Computed values

1. intermetallic Pd2Al3 (space group P-3m1, #164), disorder due to antisite defects, LRO parameter 0.75, ordered = 1, random = 0: GGA-PBEsol typical Pd–Pd NN distance 2.81 Å, typical separation of Pd from its nearest Al neighbour 2.48 Å, typical Al–Al NN distance 2.77 Å